Calculated properties

ScAlO3 (scandium aluminum oxide) (space group C2/c), under 8 GPa; PBE; direction-averaged hole mass mh (harmonic mean) 0.931 m0
ScInN2 (scandium indium nitride) (space group P-6m2); SCAN; direction-averaged hole mass mh (harmonic mean) 0.607 m0
GeSi2N4 (space group P21/m), -0.8% equibiaxial strain in (001); PBE+D3; direction-averaged hole mass mh (harmonic mean) 1.162 m0
thortveitite-type In2Ge2O7, +1% [010] uniaxial strain; rev-vdW-DF2; direction-averaged hole mass mh (harmonic mean) 1.322 m0
SnGe2Si3N8 (space group C2), -2% equibiaxial strain in (001); PBEsol (remark: doubtful); direction-averaged hole mass mh (harmonic mean) 1.264 m0
Cs2PdF6 (cesium palladium fluoride) (space group Fm-3m), -1% [111] uniaxial strain; PBEsol (remark: doubtful); direction-averaged hole mass mh (harmonic mean) 5.732 m0
SiWO5 (space group Pm), +1.5% biaxial strain in the (001) plane; PBEsol (remark: doubtful); direction-averaged hole mass mh (harmonic mean) 3.522 m0
ZnSiO3 (space group Imm2), +2.4% [100] uniaxial strain; PBE; direction-averaged hole mass mh (harmonic mean) 0.978 m0
TaNbV2O10 (space group Pm), +0.5% biaxial strain in the (100) plane; PBE (remark: doubtful); direction-averaged hole mass mh (harmonic mean) 3.880 m0
PbLa2TiO6 (lead lanthanum titanium oxide) (space group R-3); r2SCAN; direction-averaged hole mass mh (harmonic mean) 0.836 m0
InAl3P4 (indium aluminum phosphide) (space group R3m); PBE; direction-averaged hole mass mh (harmonic mean) 0.342 m0
Ga2Al2PAs3 (space group Cm), +2% [100] uniaxial strain; r2SCAN; direction-averaged hole mass mh (harmonic mean) 0.214 m0; strain energy per atom 3.752 meV per atom; applied uniaxial stress (σ > 0 for tension) 2.799 GPa